Simulation summary

Experimentally, unstrained WO3 (P21/c) has a band gap of 2.7 eV.
Task: estimate the HISS result for alpha-tungsten trioxide [P4/ncc] (-1% biaxial strain in the (001) plane).
Answer: calculated energy band gap 3.00 eV

Task: estimate the rVV10 result for BaAg2PtAu [I4mm].
Answer: average volume per atom 24.3 Å3/atom

Q: What does DFT-PBEsol give for LaRhP [I41md]?
A: The density of states within about 0.2 eV of the Fermi energy is 0.553 states/eV per atom, the direction-averaged Drude plasma frequency is 3.123 eV, the in-plane Drude plasma frequency is 3.352 eV, the Drude plasma frequency for light polarized along c is 2.604 eV, the ρ_0λ averaged over transport directions is 19.96 10⁻¹⁶ Ω m² and the basal-plane ρλ is 17.58 10⁻¹⁶ Ω m².

Q: What does TASK give for Hf2ScN [P63/mmc] (+1.2% uniaxial strain along [11-20])?
A: The density of states within about 0.2 eV of the Fermi energy is 0.614 states/eV per atom.